Computed values

At the r2SCAN with hybrid band edges level, the GaN/amorphous Ta0.6Ge0.4O2.3 interface (remark: a learned potential made the glass) shows a valence-edge offset (barrier for holes) of 1.569 eV.
At the DFT-r2SCAN level, amorphous Al2O3 with a largely disordered NiTa overlayer, interfacial oxygen 7 nm⁻² (remark: a learned potential made the glass; this method failed its lab check) shows an effective work function of the metal on the dielectric of 4.274 eV.
According to r2SCAN+rVV10 with HSE06 band edges, orthorhombic CsO (010) on top of orthorhombic GeS (100) has a band offset VBM(CsO) − VBM(GeS) of -0.21 eV and a band offset CBM(CsO) − CBM(GeS) of 1.32 eV.
At the r2SCAN with HSE06 band edges level, VB on a Si (001) substrate (remark: this method failed its lab check) shows a Schottky barrier Φ_n of 0.50 eV and a Schottky barrier Φ_p of 0.62 eV.
According to r2SCAN+rVV10, cubic PtAl (100) on TiAl3-type NbGa3 (101) has a work of separation (WoS) of 2.89 J/m^2, a shortest interatomic distance across the interface of 2.48 Å and a ΔΦ (PtAl relative to NbGa3) of 0.01 eV.
At the r2SCAN+rVV10 level, I4/mmm In(001) on F-43m YPtSb(100) shows a shortest interatomic distance across the interface of 2.82 Å and a potential step due to the interface dipole of 0.21 eV.
At the r2SCAN+rVV10 level, tetragonal Nb5Si3 (110) on cubic CsPbCl3 (110) shows a shortest interatomic distance across the interface of 2.36 Å and a potential step due to the interface dipole of -1.32 eV.
According to DFT-r2SCAN, the Si/amorphous Hf0.6P0.4O2.2 interface (remark: a learned potential made the glass; this method failed its lab check) has a gate insulator density ρ_ins of 5.440 g/cm^3 and an ε_inf (insulator) of 2.967.
At the r2SCAN+rVV10 level, cubic ScSb (100) on rhombohedral B6P (10-11) shows a shortest interatomic distance across the interface of 2.33 Å and a potential step due to the interface dipole of -1.32 eV.
At the r2SCAN with HSE06 band edges level, V on AlSb(001) (remark: this method failed a lab check: a barrier's change between two contacts on one III–V crystal; this method failed a lab check: a barrier's change between two nitrides or other such compounds on Si or Ge) shows a Schottky barrier Φ_n of 1.00 eV and a Schottky barrier Φ_p of 0.57 eV.
At the r2SCAN+rVV10 level, Fm-3m RbH(100) on R-3m LaCuO2(01-12) shows a work of separation (WoS) of 0.39 J/m^2, a shortest interatomic distance across the interface of 2.74 Å and a potential step due to the interface dipole of -1.27 eV.
According to r2SCAN+rVV10 with HSE06 band edges, Pnna BiNbO4(100) on R-3m RbHoSe2(10-14) (remark: 4f levels left out) has a band offset VBM(BiNbO4) − VBM(RbHoSe2) of -2.54 eV and a band offset CBM(BiNbO4) − CBM(RbHoSe2) of -0.96 eV.